Simulation summary

cubic calcium disulphide (CaS$_{2}$) (Pa$\bar{3}$) by r2SCAN => volume 24.3 Å³ per atom